Computed values

With r2SCAN+rVV10, we obtain for a sheet of BiSbTe3 an electron affinity χ of 4.25 eV.
With PBE, we obtain for the SiO2 (010) surface (space group Pna2_1) (14.1 Å slab) an electron affinity χ of 4.18 eV. In the lab, SiO2 (amorphous) shows an electron affinity of 0.9 eV (298 K).
Calculations on the SnHfO4 (100) surface (space group Cmmm) (10.2 Å slab) with r2SCAN yield an electron affinity χ of 5.87 eV.
With LDA, we obtain for the (110) surface of C (space group Fd-3m) (7.5 Å film, hydrogen-capped) an electron affinity χ of 0.65 eV.